Simulation summary

r2SCAN predicts that rock-salt LaN (Fm-3m) (+1.5% shear strain between [110] and [001]) has an energy relative to the unstrained cell of 0.983 meV/atom and a shear stress of 1.126 GPa.

PBEsol predicts that Ti2Pt2GeSi (P-4m2) (+0.75% biaxial strain in the (001) plane) has an energy relative to the unstrained cell of 1.132 meV/atom and a mean in-plane stress, positive in tension of 1.521 GPa.